DFT-LDA predicts that ScAl2 [P63/mmc] has a density of states within about 0.4 eV of the Fermi energy of 0.614 states/eV per atom.
hybrid DFT (HSE06) predicts that the point defect Siᵢ× in ZrTiCu₂Si₄ [P4mm, #99] (supercell size: 32 atoms) has a density of states within about 0.4 eV of the Fermi energy of 0.172 states/eV per atom.
EV93 predicts that the point defect Cd(Al) in W₂MoAl [P4₂/mmc, #131] (substituted fraction x = 1/8) has a density of states within about 0.4 eV of the Fermi energy of 0.393 states/eV per atom.
vdW-DF-cx predicts that the point defect Ta(Ir)× in L10 TaIr (supercell size: 32 atoms) has a density of states within about 0.4 eV of the Fermi energy of 0.676 states/eV per atom.
DFT (r2SCAN) gives the point defect As(Ge) in Fe₃Sn₂Ge [P6/mmm, #191] (substituted fraction x = 1/6) (remark: not the ground state) a density of states within about 0.4 eV of the Fermi energy of 0.519 states/eV per atom, a spin polarization near the Fermi level of -11.29 %, a total spin moment per cell of 44.27 Bohr magnetons and a maximum spin magnetic moment on a single atom of 2.638 Bohr magnetons.
HISS predicts that the point defect Zn(Ni) (site 4 of 4) in Pd₃Ni₇ [P6̄m2, #187] (Zn doping level: 14.3%) (remark: doubtful: the cell isn't fully relaxed) has a density of states within about 0.4 eV of the Fermi energy of 0.362 states/eV per atom, a spin polarization near the Fermi level of -32.61 %, a total spin moment per cell of 6.78 Bohr magnetons and a maximum spin magnetic moment on a single atom of 1.265 Bohr magnetons.
DFT (r2SCAN) predicts that ScV3O6 [R3] has a density of states within about 0.4 eV of the Fermi energy of 0.397 states/eV per atom, a spin polarization near the Fermi level of 99.97 %, a maximum spin magnetic moment on a single atom of 1.907 Bohr magnetons and an enthalpy of mixing ΔH_mix from the R3̄c end members V₂O₃ and Sc₂O₃ of 21.58 meV/atom.
r2SCAN+SOC predicts that the point defect v(Ba)× (next to 12 Ag and 6 Au) in Ba₂Au₅Ag₅ [Pmmm, #47] (supercell size: 24 atoms) has a density of states within about 0.4 eV of the Fermi energy of 0.311 states/eV per atom.
DFT (PBEsol) predicts that Sc2Zr2SeS5 [Pm] has a density of states within about 0.4 eV of the Fermi energy of 0.286 states/eV per atom, a GH of 37.99 GPa, a Hill-averaged Young's modulus of 89.54 GPa, a highest Γ-point phonon frequency of the simulation cell of 351.1 1/cm, an enthalpy of mixing ΔH_mix from the P6̄c2 end members ScZrSe₃ and ScZrS₃ of 2.066 meV/atom and a Poisson's ratio (Voigt–Reuss–Hill average) of 0.178.
optPBE-vdW gives Ni substituting for Ta in Ta3Sn [Pm-3n] (1 in 24) a density of states within about 0.4 eV of the Fermi energy of 0.874 states/eV per atom.
DFT (r2SCAN) gives the point defect Br(S) in Ti₂InS [R3̄m, #166] (Br doping level: 25%) a density of states within about 0.4 eV of the Fermi energy of 0.829 states/eV per atom.
vdW-DF3-opt2 predicts that the point defect Ga(Si) (5-fold site) in Sr₂Pd₄ZnSi₃ [P4̄m2, #115] (Ga doping level: 16.7%) has a density of states within about 0.4 eV of the Fermi energy of 0.509 states/eV per atom.
SCAN predicts that the point defect O(N) (site 4 of 7) in Hf₄Zr₂TiN₇ [R3m, #160] (O doping level: 14.3%) has a density of states within about 0.4 eV of the Fermi energy of 0.332 states/eV per atom.
DFT (r2SCAN) predicts that Ni substituting for Co in HfCo4Ag [F-43m] (1 in 16) has a density of states within about 0.4 eV of the Fermi energy of 0.875 states/eV per atom, a spin polarization near the Fermi level of -53.59 %, a total spin moment per cell of 21.99 Bohr magnetons and a maximum spin magnetic moment on a single atom of 1.746 Bohr magnetons.
MS2 gives VRu₂Si [P4₂/mmc, #131] a density of states within about 0.4 eV of the Fermi energy of 0.441 states/eV per atom, a spin polarization near the Fermi level of 44.28 % and a maximum spin magnetic moment on a single atom of 1.144 Bohr magnetons.
LDA+SOC gives L12 VRh₃ a density of states within about 0.4 eV of the Fermi energy of 0.779 states/eV per atom.